DFT results

- MgS2O7 (space group P-1, No. 2): DFT-r2SCAN elastic modulus c45 -9.7 GPa, elastic modulus c46 -7.9 GPa, elastic modulus c56 7.7 GPa
- LiMgPtGe (space group F-43m, No. 216): DFT-r2SCAN small-sphere absorption in water over the 400–700 nm range 23 μm²/μm³, small-sphere absorption in water over the 700–1350 nm range 7.2 μm²/μm³